We ran r2SCAN+rVV10 on tetragonal (P42/nmc) HfO2 with Zr on 75% of the cation sites, the dopants occupying adjacent cation planes in turn, normal to the c axis of the polar phase (stress-free, Zr24Hf8O64 cell) and found that its Zr effective coordination number is 6.7, its average bond length l_av of Zr is 2.157 Å, its Hf effective coordination number is 6.5, its average bond length l_av of Hf is 2.137 Å, its O effective coordination number is 3.3 and its average bond length l_av of O is 2.152 Å.
We ran HSE on NbPdSi (Pnma) (r2SCAN structure, axes b < a < c) and found that its ⟨v_F⟩ is 3.53 ×10⁵ m/s.
We ran ωB97X-D3(BJ) on gaseous GeH2Cl2 (name: dichlorogermane) and found that its distance between the central Ge atom and a coordinating H atom is 1.524 Å, its distance between the central Ge atom and a coordinating Cl atom is 2.135 Å, its θ(Cl–Ge–Cl) is 108 degrees, its Cl–Ge–H angle is 108 degrees and its θ(H–Ge–H) is 116 degrees.
We ran HSE06 (relaxed in HSE06) on nitrogen incorporated in place of oxygen in an amorphous In-Ga-O network (In-to-Ga ratio of 1 to 2) (at an O site originally bonded to Ga at 1.81 Å, Ga at 1.86 Å, In at 2.06 Å, Fermi level at the conduction band minimum, against ½N2 and ½O2) (remark: a learned potential made the glass; not checked against measurements, and a related check on crystals missed; one site in one model) and found that its energy of formation for charge state +1 is 5.91 eV, its energy of formation for charge state 0 is 4.68 eV and its energy of formation for charge state -1 is 3.95 eV.
When SiHCl* dissociation to SiCl* + H* at the (111) surface of rhodium is calculated with rev-vdW-DF2 (remark: this method missed its lab check; the saddle is mainly another motion than the bond's breaking), the E_a from the adsorbed reactant is 0.21 eV.
When N2 adsorbed on Al-terminated RuAl(100) is calculated with detailed balance with unit sticking on r2SCAN+rVV10//rev-vdW-DF2 (remark: the same calculation in rev-vdW-DF2 missed its lab check on binding energies), the common logarithm of the desorption rate coefficient k_des in s⁻¹ at 200 °C is 9.9, the common logarithm of the desorption rate coefficient k_des in s⁻¹ at 300 °C is 11.1 and the common logarithm of the desorption rate coefficient k_des in s⁻¹ at 400 °C is 12.0.
We ran rev-vdW-DF2 on MoO2I2 adsorbed on Mo(110) precovered with 10.7 O per nm² (1.12 nm² cell) (remark: the layer rearranges into a higher form than its reference, and a lower one may exist; it may split as it lands; the layer has a lower arrangement that the search missed) and found that its shortest bond from adsorbate Mo to surface Mo is 2.55 Å, its smallest bond length between I of the adsorbate and Mo of the surface is 2.84 Å, its smallest bond length between O of the adsorbate and Mo of the surface is 2.06 Å, its d_max(Mo-I) within the adsorbate is 2.95 Å and its d_max(Mo-O) within the adsorbate is 2.12 Å.
When an O atom (bonded to 2 In and 1 Ga at 1.86 to 2.14 Å) in amorphous InGaZnO4 with a low mass density of 4.75 g cm⁻³ (defect-free, quenched sample 7) is calculated with r2SCAN with semicore states (remark: such values missed their lab check; a learned potential made the glass), the C_Q (e²qQ/h) of ¹⁷O is 4.60 MHz.
When gaseous ZrH(NHMe)2 (name: hydridobis(methylamido)zirconium) is calculated with ωB97M-V//ωB97X-D3(BJ) (remark: not checked against measurements), the first adiabatic ionization energy is 5.86 eV.
When an In atom (bonded to 6 O at 2.13 to 2.34 Å) in amorphous In-Zn oxide (In:Zn = 1:2) (defect-free, quenched sample 1) is calculated with r²SCAN (remark: such values missed their lab check, which had only other elements; a learned potential made the glass), the ¹¹⁵In quadrupolar coupling constant C_Q is -78 MHz and the EFG tensor asymmetry is 0.20.
We ran B2GP-PLYP-D3(BJ)//ωB97X-D3(BJ) on the polar dissociation of an isolated GaH2(NH2) molecule to GaH(NH2)⁺ and H⁻ by electron impact (remark: not checked against measurements) and found that its thermochemical threshold at 0 K is 9.66 eV.
We ran r2SCAN-D4//ωB97X-D3(BJ) on the gas-phase dissociative electron attachment e⁻ + AlOBr → AlBr + O⁻ (remark: not checked against measurements) and found that its thermochemical threshold at 0 K is 3.09 eV.
When Ti2InN MAX phase (r2SCAN structure) is calculated with GGA-PBEsol, the resistivity–mean free path product for transport along a, constant-λ approximation is 19.9 ×10⁻¹⁶ Ω m², the ρ₀λ product along c (constant mean free path approximation) is 14.9 ×10⁻¹⁶ Ω m² and the ρλ product (constant mean free path, from the direction-averaged conductivity) is 17.9 ×10⁻¹⁶ Ω m².
We ran r2SCAN+rVV10 on the 180° domain wall on (10-10) in wurtzite Al0.583Ga0.417N (the zigzag inversion boundary IDB*, one random arrangement of 216 sites) and found that its a-axis lattice constant of the single-domain state is 3.132 Å and its single-domain lattice constant c is 5.066 Å.
When V_O near the interface of amorphous HfO2 deposited on monolayer WS2 (5.2 Å into the amorphous HfO2 from interface 1, at a site bonded to 4 Hf) is calculated with HISS (remark: one site in one model; shallow levels aren't counted; includes a wider rearrangement of the stack; a lower structure may be missing), the charge state of lowest formation energy for E_F from E_v to E_c of monolayer WS2 is 2 e.
We ran r2SCAN + SOC on tetragonal Mo5Si3 (remark: not checked against measurements) and found that its squared Drude plasma frequency (ħω_p)² along a is 12.1 eV² and its square of the intraband plasma energy along the c axis is 10.1 eV².
We ran HSE06 on r2SCAN geometries on a Zn atom (bonded to 4 O at 1.95 to 1.98 Å) in a-In–Ga–Zn–O with cation ratio In:Ga:Zn = 1:2:1 (defect-free, quenched sample 1) (remark: such values missed their lab check; a learned potential made the glass) and found that its ⁶⁷Zn quadrupolar coupling constant C_Q is -6.2 MHz.
When amorphous PdAl (melt-quenched) is calculated with GGA-PBEsol (remark: a learned potential made the glass), the mass density is 7.46 g/cc and the volume change from the P213 crystal with as many atoms (uncertain by 0.5 points or more) is 4.2 %.
We ran GGA-PBEsol on Y-Ta co-doped m-ZrO2 (P21/c), 12.5 cat% Y and 12.5 cat% Ta (stress-free, one quasi-random Zr24Y4Ta4O64 cell) and found that its ε_r^S (static, mean) is 21.2, its smallest principal static relative permittivity, strain-clamped is 17.1, its second-largest principal static permittivity at constant strain is 22.2 and its largest principal static ε_r at constant strain is 24.4.
When sphalerite-type Al0.75Sc0.25N with Lu occupying 4.17% of the cation sublattice (stress-free, one quasi-random Al34Sc12Lu2N48 cell) is calculated with GGA-PBEsol (remark: not checked against measurements), the energy above the wurtzite phase is 104.8 meV per formula unit.
When a shorted capacitor of tetragonal (P4mm) PbTiO3 (001) between Pt(001) electrodes (17 cation planes thick, ending in TiO2, at -1% biaxial strain, fcc Pt strained to fit the film, abrupt single-domain model, planes counted from the interface that the polarization points away from) is calculated with r2SCAN+rVV10 (remark: not checked against measurements), the DOS(E_F) of cation plane 7 is 6.6e-07 per eV per cation, the DOS(E_F) of cation plane 8 is 1.1e-07 per eV per cation, the DOS(E_F) of cation plane 9 is 4.5e-07 per eV per cation, the DOS(E_F) of cation plane 10 is 4.1e-07 per eV per cation, the DOS(E_F) of cation plane 11 is 1e-05 per eV per cation and the DOS(E_F) of cation plane 12 is 9.9e-06 per eV per cation.
We ran rev-vdW-DF2//r2SCAN+rVV10 on the reaction Hf(NEtMe)4 → HfC12H32N4(H)* (in which the surface's O-H bond parts, with what it took from the surface in brackets; Hf(NEtMe)4 = tetrakis(ethylmethylamido)hafnium) at a full inhibitor layer of aniline (bound by aniline + OH* → C6H6N* + H2O; 4.2 per nm²) on non-crystalline HfO2 with 6.7 surface OH groups per square nanometer (1.19 nm² cell) (remark: not checked against measurements; a product has no bond to the surface, and might desorb; a surface atom is drawn up, over an unknown barrier; one patch of a glass that a learned potential made) and found that its reaction energy from the separated reactants to the adsorbed products is 0.86 eV.
We ran HSE on chlorine incorporated in place of oxygen in an amorphous Ga-Zn-O network (Ga-to-Zn ratio of 1 to 1) (at an O site originally bonded to Ga at 1.83 Å, Ga at 1.84 Å, Zn at 1.98 Å) (remark: a learned potential made the glass; not checked against measurements; one site in one model; the ion has left its site, so it's more like an interstitial near a neutral vacancy) and found that its (-/+) transition level below the conduction band is 0.07 eV.
When an O atom (bonded to 1 Ga and 3 Zn; 2.87 Å from the defect) at an O vacancy holding one H (charge +1; as H on metal; the missing O was bonded to 1 In and 2 Zn; nearest metals Zn at 1.8 Å, Zn at 1.9 Å, In at 2.8 Å, Zn at 2.8 Å and Zn at 3.3 Å) in a-In–Ga–Zn–O with cation ratio In:Ga:Zn = 1:1:2 is calculated with LAK on r2SCAN geometries (remark: such values missed their lab check; a learned potential made the glass), the C_Q (e²qQ/h) of ¹⁷O is -2.35 MHz.
When the gas-phase dissociative ionization e⁻ + SOBr2 → SOBr + Br⁺ + 2 e⁻ is calculated with PBE0-D3(BJ)//ωB97X-D3(BJ) (remark: not checked against measurements), the thermochemical threshold at 0 K is 13.40 eV.
We ran PBE0-D3(BJ)//ωB97X-D3(BJ) on the gas-phase dissociative ionization e⁻ + C2F5Br → CF2BrCF2 + F⁺ + 2 e⁻ (parent molecule: bromopentafluoroethane) and found that its thermochemical threshold at 0 K is 22.51 eV.
We ran ωB97M(2)//PBE0-D3(BJ) on the gas-phase reaction [Nb(NMe2)5]2 → 2 Nb(NMe2)5 (remark: not checked against measurements; the dimer is a loose pair) and found that its ΔH_diss(298 K) is 30.6 kJ/mol.
We ran harmonic transition-state theory on r2SCAN+rVV10//rev-vdW-DF2 on the surface reaction SiH2OH(ad) → SiH2(ad) + OH(ad) on Si-terminated MoSi2(10-11) (hexagonal phase) (remark: the same calculation in rev-vdW-DF2 missed its lab check on barriers; the surface itself rearranges) and found that its base-10 logarithm of the forward reaction rate constant in s⁻¹ at 200 °C is 10.6, its base-10 logarithm of the forward reaction rate constant in s⁻¹ at 300 °C is 11.1 and its base-10 logarithm of the forward reaction rate constant in s⁻¹ at 400 °C is 11.5.
We ran scalar-relativistic LDA on an isolated B⁰–Sn⁰ atom pair (lowest electronic state found, head-on collision, by centre-of-mass energy) (remark: not checked against measurements) and found that its turning-point distance for a collision energy of 1 eV is 1.560 Å, its turning-point distance for a collision energy of 3 eV is 1.482 Å, its turning-point distance for a collision energy of 10 eV is 1.316 Å, its turning-point distance for a collision energy of 30 eV is 1.091 Å, its turning-point distance for a collision energy of 100 eV is 0.823 Å and its turning-point distance for a collision energy of 300 eV is 0.610 Å.
We ran HSE on tetragonal TiH2 (r2SCAN structure) and found that its ⟨v_F⟩ is 4.68 ×10⁵ m/s.
We ran harmonic transition-state theory on RPBE//rev-vdW-DF2 on Ta(CH3)3Cl* decomposition to Ta(CH3)2Cl* and CH3* over the N-terminated (10-11) facet of epsilon-TaN and found that its base-10 logarithm of the forward reaction rate constant in s⁻¹ at 200 °C is 5.6, its base-10 logarithm of the forward reaction rate constant in s⁻¹ at 300 °C is 6.9, its base-10 logarithm of the forward reaction rate constant in s⁻¹ at 400 °C is 7.8 and its log10 of the reverse rate constant in s⁻¹ at 300 °C, per site at unit coverages is 2.1.
We ran LDA on r2SCAN+rVV10 geometries on an unsupported (101) slab of rutile TiO2 (space group P42/mnm) containing 6 cation layers (at -2% biaxial strain, bare) (remark: not checked against measurements; these methods wrongly put other TiO2 phases below rutile) and found that its energy relative to the bulk rutile (P42/mnm) phase without strain is 354.9 meV per cation and its energy of the equally strained crystal that it was cut from relative to the bulk rutile (P42/mnm) phase without strain is 6.6 meV per cation.